Mn2CoZn (F-43m) / GGA-PBEsol (remark: doubtful) / magnetic moment per atom 0.28 μB per atom
tetragonal CaTaGe(101) slab (P4/nmm), 3.6 Å slab / AM05 / density of electronic states g(E) within roughly 0.2 eV on either side of the Fermi level 0.784 states/eV per atom
triclinic Ca10N4SeS3 (P1) / GGA-PBEsol / GH 32.91 GPa / modulus of elasticity (Hill average) 84.16 GPa / highest Gamma-point phonon wavenumber of the calculated cell 448.6 cm⁻¹ / mixing enthalpy with respect to C2/m Ca5N2Se2 and C2/m Ca5N2S2 1.380 meV per atom / Voigt-Reuss-Hill Poisson ratio ν_VRH 0.279 / vL (polycrystal) 6.121 km s⁻¹
hexagonal MgMoN2(11-20) slab (P63/mmc), 5.8 Å slab / MS1 (remark: doubtful: it includes the strain energy of another functional's geometry) / surface energy 3.21 J/m²
tetragonal MgTaNi2 (P4/mmm), substitutional Zr impurity at the Ta site, 1 of 8 replaced / r2SCAN meta-GGA / density of electronic states g(E) within roughly 0.4 eV on either side of the Fermi level 0.616 states/eV per atom
orthorhombic Cd2SeTe (Pmm2), substitutional Cl impurity at the Se site (site 2 of 3), 1 of 6 replaced / HSE06 hybrid DFT / calculated maximum bandgap in the neighbourhood of the Fermi energy 0.991 eV / calculated occupied-unoccupied gap 0.000 eV
monoclinic Pb6S2SeTe3 (C2), neutral vacancy on the S sublattice (site 2 of 2), 36 atoms per supercell, pure elements as reference / r²SCAN+rVV10+SOC (remark: doubtful: it includes the strain energy of another functional's geometry) / energy of formation 2.32 eV
orthorhombic SiGe(001) slab (Pmma), H-terminated 16.6 Å slab / HSE06 hybrid DFT / calculated band gap 1.32 eV; vs experimental value: Si0.5Ge0.5 (alloy, amorphous): optical gap = 1.43 eV (film, hydrogenated a-Si,Ge:H, about 50 at.% Ge, magnetron sputtered, Tauc plot)
AlSb (P42/mnm) / DFT-LDA / CBM effective mass 0.22 m₀; vs experimental value: AlSb (F-43m): electron mass = 0.39 m_e (300 K)
Ca3Ag2Ga (P4/mmm), La substituting for Ca (next to 8 Ag), 3.7% La / HSE06 hybrid DFT / density of electronic states g(E) within roughly 0.4 eV on either side of the Fermi level 0.525 states/eV per atom
RuIrO4 (Cmmm) / HISS / density of electronic states g(E) within roughly 0.4 eV on either side of the Fermi level 0.277 states/eV per atom
monoclinic RuPS(100) slab (P21/c), 5.3 Å slab / GGA-PBEsol / surface energy 1.43 J/m²
trigonal Pt3Cu2(10-10) slab (P-3m1), 4.7 Å slab / BEEF-vdW (remark: doubtful: it includes the strain energy of another functional's geometry) / surface energy 1.83 J/m²
rhombohedral Ga8P7As (R3), neutral As-on-Ga antisite (site 3 of 4), 32 atoms per supercell, pure elements as reference / PET-OMat-S+D3(BJ) (machine-learned potential) / energy of formation 1.42 eV
trigonal Ag2Cu7(11-20) slab (P-31m), 6.8 Å slab / GGA-PBEsol / calculated band gap 0.00 eV
InGaSSe, substitutional Pb impurity at the Ga site in a sheet, 1 of 9 replaced / HSE06 hybrid DFT (remark: doubtful) / CBM depth below vacuum 5.04 eV
beta-AgAlO2, substitutional P impurity at the O site (3-fold site), 1 of 16 replaced / optPBE-vdW / total magnetic moment per cell 0.999 μB / maximum local spin moment 0.182 μB
orthorhombic TaRh2(001) slab (Pnma), 4.1 Å slab / r2SCAN meta-GGA / surface energy 2.42 J/m²
cubic MgRhPdZn (F-43m), substitutional In impurity at the Mg site, 1 of 8 replaced / r²SCAN+SOC (remark: doubtful) / density of electronic states g(E) within roughly 0.4 eV on either side of the Fermi level 0.241 states/eV per atom
Ca2Pd4AlGe3 (P-4m2), neutral Pd vacancy (site 3 of 3), 30-atom cell, from the pure elements / HSE06 hybrid DFT (remark: doubtful: it includes the strain energy of another functional's geometry) / energy of formation 2.12 eV
AsP, substitutional Ge impurity at the As site in a sheet, 1 of 24 replaced / r2SCAN meta-GGA / unit cell dimension a 3.442 angstrom / b-axis length 5.945 angstrom / vertical height h between the lowest and highest atoms 1.557 angstrom / ⟨dNN⟩ (dopant site, 3-fold coordination) 2.388 angstrom / per-atom area change ΔA/A0 0.520 %
RhNi4 (I4/m), (110) surface, 7.9 Å film / DFT-LDA / work function 4.28 eV
orthorhombic CsLa2CuSe4 (Cmcm), substitutional P impurity at the Se site (next to 1 Cu), 1 of 16 replaced / GGA-PBEsol / calculated maximum bandgap in the neighbourhood of the Fermi energy 0.873 eV / calculated occupied-unoccupied gap 0.000 eV
rhombohedral InAl4P4As (R3m) / GGA-PBEsol (remark: without LO-TO splitting) / ω_max(Γ) 460 cm⁻¹